Calculated properties

crystal	space group	functional	N(E_F) [per eV per atom]
A-site-ordered perovskite Cu3EuMn4O12	-	r2SCAN+U	0.34
Au3Pd4	Immm	DFT-r2SCAN	0.93
Sr6MgZn2	Immm	DFT-r2SCAN	0.83
RuY10Zn3	P63/mmc	DFT-r2SCAN	0.78
AsS2SbY4	P2/m	DFT-r2SCAN	0.34
Cu4Si4Tm3	Immm	DFT-r2SCAN	0.20
CaGa4Pt2Y	Amm2	DFT-r2SCAN	0.40
LaCrAs2	R-3m	DFT-r2SCAN	0.049
Fe3PtRh12	P4/mmm	DFT-r2SCAN	1.01
RuV2	I4/mmm	DFT-r2SCAN	0.67
CoFe3Ga	Cm	DFT-r2SCAN	0.44
Au3InLa	Cmcm	DFT-r2SCAN	0.49
CaPd6Ti	P4/mmm	DFT-r2SCAN	0.61
CrSb2Zr6	P-62m	DFT-r2SCAN	0.73
CoTi6Zn	I4/mmm	DFT-r2SCAN	0.81
Mg4Ni5Bi4	R3m	DFT-r2SCAN	0.46
LaMgCd2	Fm-3m	DFT-r2SCAN	0.40
Ga2PV6	P-62m	DFT-r2SCAN	0.57
TiMoCrMn	F-43m	DFT-r2SCAN	0.56
CuCr2S4	Pnma	DFT-r2SCAN	0.52
GePbTe3Tl	P21/m	r2SCAN+rVV10	0.15
AuMnZn2	Fm-3m	DFT-r2SCAN	0.28
Mn4RuTa5	P4/mmm	DFT-r2SCAN	0.28
Mg3Ru2PdSn3	P-62m	DFT-r2SCAN	0.42